First-principles data

Compound  Space group  System  Functional  Remark  Elastic Debye temperature θD [K]
CaLa2PbO6  #148  -  r2SCAN  -  356.0
Pt4CuAl3  #10  keeping the Ag4CuAl3 lattice  r2SCAN  -  244.1
TiNi3  #59  -  r2SCAN  -  479.1
ordered In0.4Al0.6P0.8Sb0.2  #44  keeping the In2Al3As4Sb lattice  r2SCAN  -  363.0
BaZn2Si  P63/mmc  -  PET-OMat-S (machine-learned potential)  -  172.1
VMnCoNi  #47  -  LDA  -  602.8
AgPd2Zn  P4/mmm  started as Cmmm  PBEsol  -  275.5
ordered Cu2Cd0.5Hg0.5Cl4  #38  -  GFN1-xTB (tight binding)  -  136.7
PbZn2O3  #71  keeping the BaZn2O3 lattice  optB88-vdW  -  305.3
TaIrNi2  #123  -  PBEsol  -  411.7
Pd2Rh2Cu  #63  -  PBEsol  -  383.6
ordered In0.875Ga0.125P0.25As0.75  #25  -  PET-OMat-S (machine-learned potential)  -  253.3
InNiF3  #221  -  PET-OMat-S (machine-learned potential)  -  346.1
CrCo2Sn  #225  -  r2SCAN  -  444.0
WNi3  Pmmn  -  HSE06  -  427.5
Sc4WMn5  #123  -  r2SCAN  doubtful  336.2
TaPd2Au  #139  -  r2SCAN  -  297.4
Rb2BaCd2Se4  C2/m  -  PBEsol  -  151.6
SrAuAs  #187  -  PBEsol  -  225.6
Sc4SnAsTe2  #10  keeping the Sc4GeAsTe2 lattice  HSE06  -  345.6
Ga4SiC4  #186  -  r2SCAN  -  671.0
Ta2Nb3Au  #65  -  HSE06  -  268.1
La4SnSbTe2  #10  -  PBEsol  -  219.7
NiO2F  #20  -  r2SCAN  -  515.8